We ran rev-vdW-DF2 on Sn2VHfS8 (P3m1) and found that its density of states within about 0.4 eV of the Fermi level is 0.255 states/eV per atom, its spin polarisation near the Fermi level is 75.22 % and its largest spin moment on one atom is 1.163 μB.
We ran r2SCAN-L on TiY2N3 (Cmmm) and found that its density of states within about 0.4 eV of the Fermi level is 0.300 states/eV per atom.